Formula & Symmetry & Case & Method & Remark & Result \\
\hline
C$_4$HN$_5$ & P2$_1$/c & biaxial ε$_∥$ = +0.8%, (010) plane & r2SCAN+rVV10 & - & effective mass of electrons 2.52 m0 \\
silicon (Si) & Pm$\bar{3}$m & biaxially strained by +2.25% in the (001) plane, cell otherwise fixed & DFT (PBEsol) & doubtful: the k-mesh, or the interpolation on it, may be too coarse & E$_{strained}$ − E$_{unstrained}$ 15.20 meV per atom; avg. in-plane stress (+ = tension) 5.823 GPa \\
AgAu$_2$Ba$_4$Bi & R3m & R3m chemical order, 75% hetero-pairs & r2SCAN meta-GGA & - & E$_{form}$ -0.75 eV per atom \\
CuInMn$_2$S$_4$ & I$\bar{4}$2m & constrained to the CuMn$_2$InSe$_4$ lattice & HSE06 hybrid DFT & - & mean distance to the closest neighbouring atom 2.533 angstrom; average nearest-neighbor distance at the 4-coordinate S site 2.543 angstrom \\
copper aluminum diselenide (CuAlSe$_2$) & P4$_2$/m & - & r2SCAN meta-GGA & - & C$_{13}$ 4.51 GPa; C$_{33}$ 53.82 GPa; C$_{44}$ 3.48 GPa; Poisson's ratio (Voigt–Reuss–Hill average) 0.278; longitudinal sound velocity v$_l$ (polycrystalline) 2.400 km/s; transverse acoustic velocity v$_T$ in polycrystalline form 1.330 km/s \\
Al$_6$Ba$_4$O$_{12}$Se & I$\bar{4}$3m & - & MACE-MPA-0 (machine-learned potential) & - & lowest Γ-point phonon frequency excluding acoustic modes (imaginary reported as negative) 64.23 cm⁻¹ \\
HgMgSe2 & Pmmn & - & LDA (VWN) & - & density of states within about 0.2 eV of the Fermi energy 0.220 states/eV per atom \\
Al$_3$CoHf$_2$ & P6$_3$/mmc & - & DFT (PBEsol) & - & E$_{form}$ -0.49 eV per atom \\
InNaS$_2$ & I$\bar{4}$2d & - & r2SCAN+rVV10 & - & effective mass of electrons 0.29 m0 \\
ordered In$_{0.5}$Al$_{0.5}$P$_{0.75}$Sb$_{0.25}$ & R3m & biaxial ε$_∥$ = -1%, (11$\bar{2}$0) plane & MACE-MPA-0 (machine-learned potential) & - & E$_{strained}$ − E$_{unstrained}$ 1.877 meV per atom; avg. in-plane stress (+ = tension) -1.195 GPa \\
Sn3Si3C8 & R3m & at 3 GPa & r2SCAN meta-GGA & - & volumetric strain -1.642 % \\
HfS$_7$SeSn$_3$ & R3m & - & SCAN & - & orientationally averaged effective hole mass (harmonic average) 1.219 m0 \\
Mn2Ge & P-62m & - & r2SCAN meta-GGA & doubtful: it includes the strain energy of another functional's geometry & E$_{form}$ -0.16 eV per atom \\
SnMg5Se4Te2 & P3m1 & - & EV93 & - & effective mass of electrons 0.98 m0 \\
Mg$_4$O$_{16}$Te$_3$W & C2 & biaxial ε$_∥$ = -1%, (001) plane & DFT (PBEsol) & doubtful & orientationally averaged effective hole mass (harmonic average) 7.468 m0 \\
LaLiCdAs2 & P3m1 & - & vdW-DF2 & - & calculated band gap E$_g$ 0.61 eV \\